Calculated properties

When Cu$_{2}$S$_{2}$SnTe (100) (space group Imm2) is calculated with r2SCAN, the surface energy per unit area is 0.32 J/m2.
We ran r²SCAN+rVV10 on ternary skutterudite Ge$_{3}$Ir$_{2}$S$_{3}$ (31-42) (space group R-3) and found that its surface energy per unit area is 1.53 J/m2.